Calculated properties

Sr3Cd4Si2 (C2/m) was studied in r2SCAN, where its mean bond length between the Cd site and its 3 nearest neighbours equals 2.754 Å.

La4Cd4SiGe3 (C2) was studied in PBEsol, where its mean bond length between the Cd site and its 3 nearest neighbours equals 2.603 Å.